monoclinic AlCuSSe (010) [Cc, no. 9], film 11.5 angstroms in thickness / DFT-PBEsol / conduction band minimum below the vacuum level 4.0 eV
Cs2TlMnCl6, (110) film, about 8 Å thick (on the ordered crystal's own axes) / PBEsol+U / conduction band minimum below the vacuum level 5.6 eV
monoclinic AtBrMg [C2/m, no. 12], isolated sheet, 2 monolayers / r²SCAN+D3(BJ) / conduction band minimum below the vacuum level 2.5 eV
alpha-cristobalite SiO2 [P41212], (001) surface, 7.0 Å film / N12-SX / conduction band minimum below the vacuum level 3.7 eV; vs measured: SiO2 (phase not stated): electron affinity = 0.9 eV
monoclinic F3In2 (110) [C2/m, no. 12], film 8.2 angstroms in thickness / DFT-PBEsol / conduction band minimum below the vacuum level 3.8 eV
monoclinic AgCdGaTe3 (010) [Cm, no. 8], film 6.7 angstroms in thickness / HISS+SOC / conduction band minimum below the vacuum level 3.8 eV
hexagonal Al3AsSb2 (10-10) [P63mc, no. 186], film 3.7 angstroms in thickness / MGGAC / conduction band minimum below the vacuum level 3.1 eV
monoclinic O3SrZr (001) [C2/c, no. 15], film 8.3 angstroms in thickness / DFT-HSE06 / conduction band minimum below the vacuum level 1.8 eV
BiScTe3, neutral Sc on the Bi site (Sc_Bi) in a sheet, supercell of 35 atoms / HISS (remark: doubtful) / conduction band minimum below the vacuum level 4.8 eV
CdZn2Se2Te [P3m1], (11-20) surface, 6.3 Å film / r²SCAN+rVV10 / conduction band minimum below the vacuum level 3.7 eV
orthorhombic HgMgSe2 (100) [Pna21, no. 33], film 14.8 angstroms in thickness / TM / conduction band minimum below the vacuum level 4.4 eV
monoclinic MoN3Y (001) [C2/c, no. 15], film 11.5 angstroms in thickness / DFT-PBEsol / conduction band minimum below the vacuum level 4.3 eV
rhombohedral I3Y [R-3, no. 148], isolated sheet, 2 monolayers / DFT (LDA) / conduction band minimum below the vacuum level 3.8 eV
Cd2Hg3STe4 [Cm], (010) surface, 6.8 Å film / r²SCAN+D4 / conduction band minimum below the vacuum level 4.0 eV
tetragonal Br6SeTl2 (101) [I4/m, no. 87], film 11.8 angstroms in thickness / DFT-r2SCAN / conduction band minimum below the vacuum level 4.8 eV
monoclinic Ga6P5Sb (010) [Cm, no. 8], film 11.7 angstroms in thickness / mBEEF / conduction band minimum below the vacuum level 4.3 eV
trigonal CdPb2Te3 (11-20) [P-3m1, no. 164], film 11.1 angstroms in thickness / DFT-r2SCAN / conduction band minimum below the vacuum level 3.9 eV
SrCuAs [P63/mmc], (11-20) surface, 6.3 Å film / r²SCAN+SOC / conduction band minimum below the vacuum level 3.4 eV
Hg2Zn3Se2Te3 [R3m], (11-20) surface, 4.3 Å film / HISS / conduction band minimum below the vacuum level 3.4 eV
tetragonal Se4Ti5 (001) [I4/m, no. 87], film 3.4 angstroms in thickness / r²SCAN+SOC / conduction band minimum below the vacuum level 3.7 eV
triclinic CuNb2O6 (100) [P-1, no. 2], film 7.3 angstroms in thickness / HLE16 (remark: not the ground state) / conduction band minimum below the vacuum level 8.0 eV
orthorhombic AlIn4PSb4 (100) [Imm2, no. 44], film 8.9 angstroms in thickness / WC / conduction band minimum below the vacuum level 3.7 eV
Sr2CdPAs [Cmc21], (110) surface, 12.6 Å film / MS0 / conduction band minimum below the vacuum level 1.9 eV
orthorhombic BiCaNa3Sb2Sr2 (010) [Amm2, no. 38], film 7.0 angstroms in thickness / DFT-r2SCAN / conduction band minimum below the vacuum level 2.4 eV
SnGeTe2 [Fdd2], (100) surface, 19.4 Å film / HISS+SOC / conduction band minimum below the vacuum level 4.2 eV
monoclinic BrHSTl2 (100) [P21/m, no. 11], film 6.0 angstroms in thickness / N12 / conduction band minimum below the vacuum level 2.4 eV
La3N6Ti2, (101) surface slab, ≈8-Å-thick layer with the outermost Ti substituted by V, indices in the ordered crystal's lattice basis / DFT-PBEsol / conduction band minimum below the vacuum level 3.4 eV
monoclinic BrHK2O (010) [P21/m, no. 11], film 4.2 angstroms in thickness / r²SCAN+D3(BJ)-ATM / conduction band minimum below the vacuum level 1.2 eV
cubic Cl6Cs2KRh (110) [Fm-3m, no. 225], film 7.4 angstroms in thickness / DFT (LDA) / conduction band minimum below the vacuum level 3.9 eV
Ga3Al2NP4, (010) film, about 8 Å thick (on the ordered crystal's own axes), with As for the outermost P / DFT-PBEsol / conduction band minimum below the vacuum level 4.0 eV
tetragonal Ba4BiOP (100) [I4mm, no. 107], film 10.2 angstroms in thickness / DFT-HSE06 / conduction band minimum below the vacuum level 1.5 eV
trigonal AsAuHLa (11-20) [P3m1, no. 156], film 10.8 angstroms in thickness / DFT-PBEsol / conduction band minimum below the vacuum level 4.1 eV